Ag substituting for Al at the coincidence interface of Al-terminated θ-CuAl2(001) with two sheets of graphene, substituting on the most open Al site, one solute atom per 1.08 nm², matched at 3:20 surface cells, rotated by 15°, graphene strained by 3.5% and -0.4%; r2SCAN+rVV10 (remark: not checked against measurements; an idealized interface, with no sites tried inside the graphene); E_seg relative to a substitutional site in bulk CuAl2 (negative if bound): -0.26 eV
Ge substituting for Cu at the (211) twin boundary in θ-CuAl2, Cu substitutional site, 0.5 Å off the boundary plane, 1 solute/0.74 nm²; r²SCAN (remark: not checked against measurements); E_seg relative to a substitutional site in bulk CuAl2 (negative if bound): -0.10 eV
Si replacing Al at the θ-CuAl2(001)/WC-type TaN(0001) coincidence interface (Al-terminated CuAl2, N-terminated TaN), one solute per 1.08 nm² of interface, lattice-matched at 3:15 surface cells with a 15° twist, mismatch strain of 0.1% and -3.7% taken up by TaN; r²SCAN (remark: not checked against measurements; an idealized interface, with no sites tried inside the TaN); energy change on moving the solute from a substitutional site in bulk CuAl2 to the most stable segregation site: -0.44 eV